First-principles data

* Mg substituting for Al or Ga at the Al0.5Ga0.5As/GaAs(001) interface, 1.56×10¹⁴ cm⁻²: r2SCAN E(Al site, bulk Al0.5Ga0.5As) − E(main interface site) 0.09 eV, E(Ga site, bulk Al0.5Ga0.5As) − E(main interface site) 0.03 eV
* Ta on 6H-SiC(000-1): r2SCAN interface energy 0.94 J m-2
* Cu(100)/TiSi(110) stack: r2SCAN+rVV10 work of separation 3.02 J m-2, shortest interatomic distance across the interface 2.31 Å, contact potential across the interface 0.49 eV
* Co2Si(101)/MgF2(110) stack: r2SCAN+rVV10 shortest interatomic distance across the interface 1.82 Å, interface dipole potential 0.41 eV
* Sb in place of Ge or Si at the interface of SiO2 on Si0.75Ge0.25(001), 1.66×10¹⁴ per cm²: r2SCAN (remark: energies inside the oxide are probably several eV too high; an idealized interface; this method failed its lab check) E(Ge site, bulk Si0.75Ge0.25) − E(main interface site) -0.13 eV, E(Si site, bulk Si0.75Ge0.25) − E(main interface site) -0.08 eV, ΔE (replacing Si in Si0.75Ge0.25 atomic layer 6, with respect to the main interface site) 0.00 eV, solute energy measured from the principal interface site (substitutional for Si, third Si0.75Ge0.25 atomic plane) 0.13 eV, solute energy measured from the principal interface site (substitutional for Ge, third Si0.75Ge0.25 atomic plane) 0.00 eV, E(Si site, 1st atomic layer of Si0.75Ge0.25) − E(main interface site) 2.00 eV
* CaO2(001)/TiS3(001) stack: r2SCAN+rVV10 work of separation 0.40 J m-2, shortest interatomic distance across the interface 3.00 Å, interface dipole potential 0.11 eV
* bcc W(110) on LaOF(101): r2SCAN+rVV10 with HSE06 band edges (remark: this method failed a lab check: a barrier's change between two metals on one substrate) Ec − EF at the interface 3.11 eV, EF − Ev at the interface 3.28 eV
* SrSn2As2(0001)/NbRh3(111) stack: r2SCAN+rVV10 work of separation 2.05 J m-2, shortest interatomic distance across the interface 2.53 Å, contact potential across the interface -1.37 eV
* Mg4Nb2O9(0001)/MoSe2(0001) stack: r2SCAN+rVV10 work of separation 0.43 J m-2, shortest interatomic distance across the interface 2.82 Å, interface dipole potential -0.04 eV
* Mg in place of Ga or In at the interface of In0.5Ga0.5P on GaAs(001), 1.56×10¹⁴ per cm²: HSE06 E(Ga site, bulk GaAs) − E(main interface site) 0.17 eV, site energy when replacing gallium in the second atomic layer of GaAs, with the main interface site taken as zero 0.12 eV, E(Ga site, 1st atomic layer of In0.5Ga0.5P) − E(main interface site) 0.00 eV, E(Ga site, bulk In0.5Ga0.5P) − E(main interface site) 0.16 eV
* LaSF(001)/CaUO4(01-12) stack: r2SCAN+rVV10 work of separation 0.65 J m-2, shortest interatomic distance across the interface 2.33 Å, interface dipole potential 0.87 eV
* TiCu on 3C-SiC(001): r2SCAN with HSE06 band edges (remark: this method failed its lab check) Ec − EF at the interface 0.00 eV, EF − Ev at the interface 2.23 eV